DFT results

formula	symmetry	system	theory	remark	result
ordered Si0.5Ge0.5	R-3m	+3% biaxial strain in the (10-10) plane, other dimensions held	LDA	-	lowest zone-center optical phonon frequency (negative if imaginary) 88.56 cm⁻¹
Al2InN3	I4/mmm	on the lattice of Sc2InN3	PBEsol	-	lowest zone-center optical phonon frequency (negative if imaginary) -220.0 cm⁻¹
ordered Si0.5Sn0.5	Fmmm	-2.4% biaxial strain in the (010) plane	GFN1-xTB (tight binding)	doubtful: it relaxed to a cell whose proportions differ from the given one's by over 8%	lowest zone-center optical phonon frequency (negative if imaginary) -41.19 cm⁻¹
In3PAs2	P3m1	+2% uniaxial strain along [0001]	PBE	-	lowest zone-center optical phonon frequency (negative if imaginary) 38.34 cm⁻¹
CsMgF3	Pm-3m	-	r2SCAN	-	lowest zone-center optical phonon frequency (negative if imaginary) 157.3 cm⁻¹; average electronic part of the relative permittivity 2.373; n∞ (orientational average) 1.541; Δn (ne − no) 0.000
ZnSnO3	Cm	-	SevenNet-l3i5 (machine-learned potential)	-	lowest zone-center optical phonon frequency (negative if imaginary) 64.64 cm⁻¹
Cs3As	Fm-3m	at 2 GPa	r²SCAN+D3(BJ)-ATM	-	lowest zone-center optical phonon frequency (negative if imaginary) 68.17 cm⁻¹; average electronic part of the relative permittivity 7.262; n∞ (orientational average) 2.695; Δn (ne − no) 0.000
Ba2CaSn3O9	P-3m1	-	SevenNet-0 (machine-learned potential)	-	lowest zone-center optical phonon frequency (negative if imaginary) -152.8 cm⁻¹